Computed values

O'3-NaNiO2, (100) surface plane, 7.5 Å thick film by r²SCAN -> surface energy σ 1.27 J m⁻²